TmNiAl2 (Cmcm, #63); r2SCAN meta-GGA; elastic constant C<sub>44</sub> 75.2 GPa; elastic constant C<sub>55</sub> 113 GPa; elastic constant C<sub>66</sub> 62.8 GPa